{"formula": "monoclinic HfO2", "sg": "P21/c", "case": "Mg on Hf's site next to Ti on Hf's site, charge -1, spin 1/2, about C1 symmetry, nucleus: Hf with 7 O at 2.03 to 2.23 Å, 2.17 Å from the atom with the most spin", "xc": "r2SCAN on HSE06 geometries", "remark": "this charge is never the stable one; the isotropic part lacks core polarization", "¹⁷⁷Hf isotropic hyperfine parameter a_iso [MHz]": -18.7, "¹⁷⁷Hf anisotropic hyperfine parameter b (A∥ = a + 2b) [MHz]": -0.74}